Calculated properties

amorphous indium-zinc oxide (1:5 In:Zn), Zn atom (neighbours O at 1.93, 2.00 and 2.07 Å; H at 1.62 Å; nearest metal Zn at 2.57 Å; 1.62 Å from the defect) at an O vacancy holding one H (charge +1; as H on metal; the missing O was bonded to 4 Zn; nearest metals Zn at 1.9 Å, Zn at 2.0 Å, Zn at 2.1 Å, Zn at 3.1 Å and Zn at 3.1 Å) by LAK on r2SCAN geometries (remark: such values missed their lab check; a learned potential made the glass) -> quadrupole coupling C_Q of ⁶⁷Zn 19.0 MHz, field-gradient asymmetry η 0.32
a-In–Ga–Zn–O with cation ratio In:Ga:Zn = 3:1:1, Zn atom (bonded to 4 O at 1.92 to 1.97 Å), defect-free, quenched sample 5 by DFT-r2SCAN (remark: such values missed their lab check; a learned potential made the glass; the sign means little, as η is near 1) -> quadrupole coupling C_Q of ⁶⁷Zn 7.8 MHz, field-gradient asymmetry η 0.99
amorphous indium-zinc oxide (2:1 In:Zn), Zn atom (bonded to 4 O; 2.97 Å from the defect) at interstitial H (charge -1; as H on metal; nearest metals Zn at 1.7 Å, In at 1.9 Å, Zn at 2.8 Å, Zn at 3.0 Å and Zn at 3.4 Å) by DFT-r2SCAN (remark: such values missed their lab check; a learned potential made the glass; usually not the lowest form at this charge; includes a lasting rearrangement of the glass) -> quadrupole coupling C_Q of ⁶⁷Zn 21.5 MHz, field-gradient asymmetry η 0.56
amorphous gallium-zinc oxide (1:1 Ga:Zn), Zn atom (with a share of the trapped electrons; neighbours O at 1.97, 2.11 and 2.30 Å; nearest metal Ga at 2.44 Å; 2.33 Å from the defect) at interstitial H (charge -1; as a hydroxyl; nearest metals Zn at 2.2 Å, Zn at 2.3 Å, Ga at 2.4 Å, Ga at 2.5 Å and Zn at 2.6 Å) by DFT-r2SCAN (remark: such values missed their lab check; a learned potential made the glass; metals trap two of the electrons; includes a lasting rearrangement of the glass) -> quadrupole coupling C_Q of ⁶⁷Zn -28.7 MHz, field-gradient asymmetry η 0.50
a-In–Ga–Zn–O with cation ratio In:Ga:Zn = 3:2:1, Zn atom (bonded to 4 O; 2.09 Å from the defect) at an O vacancy (charge 0; the missing O was bonded to 1 In, 1 Ga and 1 Zn; nearest metals Zn at 2.1 Å, In at 2.3 Å, Ga at 2.5 Å, Ga at 2.6 Å and Zn at 3.2 Å) by LAK on r2SCAN geometries (remark: such values missed their lab check; a learned potential made the glass) -> quadrupole coupling C_Q of ⁶⁷Zn 32.1 MHz
amorphous In-Zn oxide (In:Zn = 1:2), Zn atom (bonded to 4 O; 3.30 Å from the defect) at interstitial H (charge +1; as a hydroxyl; nearest metals Zn at 2.4 Å, Zn at 2.5 Å, Zn at 2.6 Å, In at 2.7 Å and Zn at 3.0 Å) by LAK on r2SCAN geometries (remark: such values missed their lab check; a learned potential made the glass; the sign means little, as η is near 1) -> quadrupole coupling C_Q of ⁶⁷Zn -17.4 MHz
amorphous InGaZnO4, Zn atom (neighbours O at 1.83, 1.86 and 1.91 Å; nearest metal Ga at 2.94 Å; 2.4 Å from the defect) at an O vacancy (charge +2; the missing O was bonded to 4 Zn; nearest metals Zn at 2.3 Å, Zn at 2.4 Å, Zn at 2.4 Å, Zn at 3.3 Å and Zn at 3.4 Å) by DFT-r2SCAN (remark: such values missed their lab check; a learned potential made the glass) -> quadrupole coupling C_Q of ⁶⁷Zn 56.3 MHz, field-gradient asymmetry η 0.33
a-In–Ga–Zn–O with cation ratio In:Ga:Zn = 1:3:6, Zn atom (bonded to 4 O at 1.88 to 2.04 Å), defect-free, quenched sample 5 by HSE06 on r2SCAN geometries (remark: such values missed their lab check; a learned potential made the glass) -> quadrupole coupling C_Q of ⁶⁷Zn -21.4 MHz
amorphous indium-zinc oxide (1:3 In:Zn), Zn atom (neighbours O at 1.93, 1.94 and 1.96 Å; H at 1.68 Å; nearest metal Zn at 2.70 Å; 1.68 Å from the defect) at interstitial H (charge -1; as H on metal; nearest metals Zn at 1.7 Å, In at 1.9 Å, Zn at 2.2 Å, In at 2.5 Å and Zn at 2.9 Å) by LAK on r2SCAN geometries (remark: such values missed their lab check; a learned potential made the glass; usually not the lowest form at this charge; the sign means little, as η is near 1) -> quadrupole coupling C_Q of ⁶⁷Zn 18.8 MHz, field-gradient asymmetry η 0.93
a-In–Ga–Zn–O with cation ratio In:Ga:Zn = 2:1:3, Zn atom (bonded to 4 O; 2.46 Å from the defect) at interstitial H (charge -1; as a hydroxyl; nearest metals Zn at 2.5 Å, Zn at 2.5 Å, In at 2.7 Å, Ga at 2.7 Å and Zn at 3.2 Å) by DFT-r2SCAN (remark: such values missed their lab check; a learned potential made the glass; it may ionize in a larger cell; metals trap two of the electrons, and in HSE06 such forms are almost never as stable as charge +1) -> quadrupole coupling C_Q of ⁶⁷Zn 19.1 MHz, field-gradient asymmetry η 0.27
amorphous gallium-zinc oxide (1:2 Ga:Zn), Zn atom (bonded to 5 O; to 4 O without the defect; 3.82 Å from the defect) at interstitial H (charge -1; as H on metal; nearest metals Ga at 1.6 Å, Zn at 1.7 Å, Zn at 2.8 Å, Ga at 3.1 Å and Zn at 3.4 Å) by DFT-r2SCAN (remark: such values missed their lab check; a learned potential made the glass; usually not the lowest form at this charge; includes a lasting rearrangement of the glass) -> quadrupole coupling C_Q of ⁶⁷Zn 18.1 MHz, field-gradient asymmetry η 0.37
amorphous gallium-zinc oxide (2:1 Ga:Zn), Zn atom (bonded to 4 O; 3.81 Å from the defect) at an O vacancy (charge 0; the missing O was bonded to 3 Ga; nearest metals Ga at 1.3 Å, Ga at 1.8 Å, Ga at 2.9 Å, Zn at 3.4 Å and Ga at 3.5 Å) by DFT-r2SCAN (remark: such values missed their lab check; a learned potential made the glass; includes a lasting rearrangement of the glass) -> quadrupole coupling C_Q of ⁶⁷Zn -16.6 MHz, field-gradient asymmetry η 0.21
amorphous gallium-zinc oxide (1:5 Ga:Zn), Zn atom (bonded to 3 O; to 4 O without the defect; 1.53 Å from the defect) at an O vacancy (charge 0; the missing O was bonded to 1 Ga and 2 Zn; nearest metals Ga at 1.5 Å, Zn at 1.5 Å, Zn at 2.2 Å, Zn at 3.2 Å and Zn at 3.6 Å) by LAK on r2SCAN geometries (remark: such values missed their lab check; a learned potential made the glass) -> quadrupole coupling C_Q of ⁶⁷Zn -13.6 MHz
a-In–Ga–Zn–O with cation ratio In:Ga:Zn = 1:4:1, Zn atom (bonded to 5 O at 1.95 to 2.10 Å), defect-free, quenched sample 7 by HSE06 on r2SCAN geometries (remark: such values missed their lab check; a learned potential made the glass) -> quadrupole coupling C_Q of ⁶⁷Zn 14.8 MHz
a-In–Ga–Zn–O with cation ratio In:Ga:Zn = 1:1:4, Zn atom (bonded to 4 O at 1.90 to 2.02 Å), defect-free, quenched sample 5 by HSE06 on r2SCAN geometries (remark: such values missed their lab check; a learned potential made the glass) -> quadrupole coupling C_Q of ⁶⁷Zn 18.1 MHz
amorphous In-Ga-Zn oxide (In:Ga:Zn = 1:2:1), Zn atom (bonded to 4 O; 3.90 Å from the defect) at interstitial H (charge -1; as a hydroxyl; nearest metals In at 2.5 Å, Zn at 2.6 Å, In at 2.7 Å, In at 2.7 Å and Zn at 2.8 Å) by HSE06 on r2SCAN geometries (remark: such values missed their lab check; a learned potential made the glass; it may ionize in a larger cell; metals trap two of the electrons, and in HSE06 such forms are almost never as stable as charge +1; includes a lasting rearrangement of the glass) -> quadrupole coupling C_Q of ⁶⁷Zn 21.2 MHz
a-In–Ga–Zn–O with cation ratio In:Ga:Zn = 1:1:2, Zn atom (bonded to 4 O; 2.72 Å from the defect) at interstitial H (charge +1; as a hydroxyl; nearest metals Ga at 2.5 Å, In at 2.7 Å, Zn at 2.7 Å, Zn at 2.7 Å and Zn at 2.9 Å) by HSE06 on r2SCAN geometries (remark: such values missed their lab check; a learned potential made the glass) -> quadrupole coupling C_Q of ⁶⁷Zn 10.4 MHz
a-In–Ga–Zn–O with cation ratio In:Ga:Zn = 5:1:6, Zn atom (bonded to 4 O; 3.94 Å from the defect) at an O vacancy holding one H (charge -1; as H on metal; the missing O was bonded to 4 In; nearest metals In at 1.5 Å, In at 2.1 Å, In at 2.2 Å, In at 2.5 Å and Zn at 3.7 Å) by LAK on r2SCAN geometries (remark: such values missed their lab check; a learned potential made the glass; it may ionize in a larger cell; metals trap two of the electrons, and in HSE06 such forms are almost never as stable as charge +1) -> quadrupole coupling C_Q of ⁶⁷Zn 24.8 MHz
amorphous indium-zinc oxide (1:1 In:Zn), Zn atom (bonded to 4 O at 1.91 to 2.30 Å), defect-free, quenched sample 5 by HSE06 on r2SCAN geometries (remark: such values missed their lab check; a learned potential made the glass) -> quadrupole coupling C_Q of ⁶⁷Zn 37.0 MHz
a-In–Ga–Zn–O with cation ratio In:Ga:Zn = 3:1:2, Zn atom (neighbours O at 1.91, 1.92, 2.00 and 2.03 Å; nearest metal Ga at 2.77 Å; 3.78 Å from the defect) at interstitial H (charge +1; as a hydroxyl; nearest metals Ga at 2.3 Å, In at 2.7 Å, In at 2.7 Å, In at 2.9 Å and In at 2.9 Å) by LAK on r2SCAN geometries (remark: such values missed their lab check; a learned potential made the glass; includes a lasting rearrangement of the glass; the sign means little, as η is near 1) -> quadrupole coupling C_Q of ⁶⁷Zn -22.7 MHz, field-gradient asymmetry η 1